Calculated properties

PET-MAD-S 1.6+D3(BJ) (machine-learned potential) run on rhombohedral GaInSSe (R3m, No. 160), freestanding sheet, number of layers: 1 finished: ΔHf = -0.7 eV atom⁻¹